Task: estimate the HSE06 on r2SCAN geometries result for an O atom (bonded to 2 Ga and 1 Zn; 2.76 Å from the defect) at an O vacancy holding one H (charge +1; as H on metal; the missing O was bonded to 1 Ga and 2 Zn; nearest metals Ga at 1.6 Å, Zn at 2.0 Å, Zn at 2.1 Å, Zn at 3.4 Å and Ga at 3.6 Å) in amorphous InGaZnO4 of low density (5.24 g/cm³) (remark: such values missed their lab check; a learned potential made the glass).
Answer: C_Q (e²qQ/h) of ¹⁷O 5.56 MHz